* KRbInAgCl6 in F-43m: PBEsol (remark: doubtful) directional harmonic mean hole mass ⟨1/mh*⟩⁻¹ 0.594 m_e
* Sr3Nb2S7 in C2/m, at 0.5 GPa: r2SCAN average DOS within approximately ±0.4 eV of the Fermi level 0.265 states/eV per atom